Computed values

At the PBEsol at r²SCAN's lattice level, S on N's site in wurtzite GaN [P63mc] (charge +1, C3v symmetry, local vibrational mode: the highest of 2, in a phonon gap) (remark: its lab check passed, but had no case like this) shows a harmonic frequency ω of 393 1/cm. According to RPBE at r²SCAN's lattice, B substituting for Si adjacent to antisite C on the Si sublattice in 4H-carborundum (4H polytype, charge 0, C1 symmetry, local vibrational mode: the 2nd highest of 5 found about its light atoms, mostly of atoms other than the defect's C and B, in a phonon gap) (remark: its lab check passed, but had no case like this; further local modes may be missing) has a harmonic frequency ω of 704 1/cm. At the r²SCAN+rVV10 level, the band of the antisymmetric C-H stretch of CH3 bonded to N (mixed with the C-H stretch of CH3 bonded to N; the 2nd highest in wavenumber of 3 such; 9 modes per cell) at the reacting site after the step Ti(NMe2)4 → Ti(NMe2)3* + NMe2* on bare Ir(111) (1.0 nm² cell) (remark: such values missed their lab check in r2SCAN+rVV10; the product may have lower forms) shows a harmonic vibrational frequency (intensity-weighted average) of 3012 1/cm, an anharmonic vibrational frequency in the Morse approximation of 2875 1/cm and a vibrational wavenumber in the harmonic approximation with hydrogen exchanged for deuterium of 2234 1/cm. At the r²SCAN+rVV10 level, the band of the symmetric Co-C stretch of CH bonded to two C and Co (one mode per cell) at the reacting site after the step CoCp(CO)2 → Co(C5H5)(CO)* + CO* on clean Ru(0001) (1.0 nm² cell) (remark: such values missed their lab check in r2SCAN+rVV10; the product may have lower forms) shows a harmonic frequency ω of 401 1/cm and a vibrational wavenumber in the harmonic approximation with hydrogen exchanged for deuterium of 386 1/cm.